Computed values

## Al2BiO6Sc [P4/mmm]
DFT-LDA results
electron effective mass: 0.56 m₀

## HO [P41212]
rev-vdW-DF2 results
harmonic average of the effective mass of holes over crystal directions: 5.463 m₀
polycrystalline shear modulus in the Voigt-Reuss-Hill approximation: 17.13 GPa
VRH Young's modulus: 41.30 GPa
elastic modulus C11: 67.83 GPa
elastic modulus C12: 11.44 GPa

## anti-Ruddlesden–Popper As2Ca4O [I4/mmm]
r²SCAN+rVV10 results
remark: without LO-TO splitting
highest optical phonon frequency at Γ: 440 cm-1

## AgCoInPd [F-43m], at 4 GPa
DFT (PBE) results
total magnetic moment per atom: 0.39 μ_B/atom

## GaIn2O6Sc [R3], +3% biaxial strain in the (0001) plane
DFT (PBE) results
remark: doubtful
strain-induced change in total energy: 21.08 meV atom⁻¹

## Ca2SrTi3O9 [Amm2], -3% uniaxial strain along [100]
GLLB-SC results
calculated E_g^dir: 4.732 eV

## Hf2Ti3N5 [C2/m], +2.25% uniaxial strain along [001]
r2SCAN meta-GGA results
volume: 10.6 Å³/atom

## GeSiO4 [I-4]
DFT (PBEsol) results
unit-cell parameter a: 4.992 Å
lattice parameter c: 7.449 Å
density ρ: 2.947 g/cc

## Ag2LiSn [P42/mmc]
PBE+D3 results
remark: doubtful: it includes the strain energy of another functional's geometry
energy relative to the Fm-3m ordering: 82.53 meV atom⁻¹

## AlGa2O6Sc [Cm]
RPBE results
remark: doubtful
harmonic average of the effective mass of holes over crystal directions: 3.480 m₀

## Bi2Na2S3Se [Imm2]
mBJ results
remark: doubtful: the k-points may have missed a band edge, or a crossing of bands
calculated band-gap energy: 1.16 eV

## CdO4Sn3 [C2/m]
GLLB-SC results
harmonic average of the effective mass of holes over crystal directions: 0.983 m₀

## Ge9Si [I-4m2]
r2SCAN meta-GGA results
unit-cell parameter a: 3.998 Å
lattice parameter c: 28.16 Å
density ρ: 5.030 g/cc
mean nearest-neighbour distance: 2.441 Å
min. Si–1NN distance: 2.417 Å
maximum first-shell Si–neighbour separation r_max: 2.417 Å

## α-Mg3Sb2, -0.5% biaxial strain in the (11-20) plane
r2SCAN meta-GGA results
unit-cell parameter a: 4.554 Å
lattice parameter c: 7.208 Å
density ρ: 4.040 g/cc
mean nearest-neighbour distance: 2.872 Å
min. Sb–1NN distance: 2.816 Å
maximum first-shell Sb–neighbour separation r_max: 3.112 Å
experimental value: unstrained Mg3Sb2 (P-3m1): density 4.088 g/cm³ (298 K); unstrained Mg3Sb2 (α, La2O3 type, P-3m1): a = 4.582, c = 7.243 Å

## AuNi2 [Immm]
EAM (force field) results
lowest optical phonon frequency at Γ (imaginary shown as negative): 117.2 cm-1

## AlGa2InO6 [Cm], +1.6% biaxial strain in the (001) plane
DFT (PBE) results
remark: doubtful
harmonic average of the effective mass of holes over crystal directions: 1.817 m₀